Simulation summary

DFT-r2SCAN run on IrCuZn [#12] finished: plasma frequency = 3.91 eV, rms Fermi velocity = 4.61 ×10⁵ m/s, resistivity times mean free path = 16.1 ×10⁻¹⁶ Ω m², lowest plasma frequency = 3.41 eV, highest plasma frequency = 4.56 eV, resistivity times mean free path along best axis = 12.0 ×10⁻¹⁶ Ω m²